Simulation summary

formula & space group & system & method & remark & formation energy [eV] \\
\hline
MgAg6Al & P-6m2, #187 & neutral Ag vacancy (site 2 of 2), 24-atom host supercell, chemical potentials taken from the elemental phases & HSE06 & doubtful: it includes the strain energy of another functional's geometry & 0.78 \\
SnZrNb2S8 & P3m1 & neutral S vacancy (site 3 of 8), 48-atom cell, from the pure elements & r2SCAN+D3(BJ)-ATM & - & 3.96 \\
NbPd4 & I4/m, #87 & neutral Pd vacancy, Nb-rich environment, 40 atoms per supercell & r2SCAN & - & 1.26 \\
Pb4SnTe5 & Immm, #71 & neutral Pb vacancy (site 1 of 2), 30-atom host supercell, chemical potentials taken from the elemental phases & PBEsol & - & 1.65 \\
ZrMnRh2 & P4/mmm, #123 & neutral Zr vacancy, 32-atom host supercell, chemical potentials taken from the elemental phases & PBEsol & not the ground state & 4.29 \\
LaRuGe & P4/nmm & neutral H interstitial, 24-atom cell, from the pure elements & rev-vdW-DF2 & doubtful: it includes the strain energy of another functional's geometry & -0.57 \\
BaAgGa6 & P4/mmm, #123 & neutral Ag vacancy, 32-atom host supercell, chemical potentials taken from the elemental phases & r2SCAN & - & 0.56 \\
Pt9ZnIn2 & P4/mmm, #123 & neutral Pt vacancy (site 1 of 4), 24-atom host supercell, chemical potentials taken from the elemental phases & r2SCAN & - & 1.72 \\